crystal; case; functional; remark; Nb(attacked)–O(leaving) distance [Å]; Nb–O distance (attacked atom to the molecule's O) [Å]; distance between the attacking molecule's oxygen and the transferring hydrogen [Å]; r(leaving O···transferred H) [Å]
Nb2O5 (amorphous); reaction Nb-O + H2O → Nb-OH + H-O of one molecule with one Nb-O bond, at one typical 2.05 Å bond of the attacked NbO7 unit, leaving O shared by 2 Nb with a bond angle of 110°, product-state values; r2SCAN+rVV10; "a learned potential made the glass; other bonds change too; the attacked bond doesn't fully break"; 2.14; 2.20; 3.66; 0.97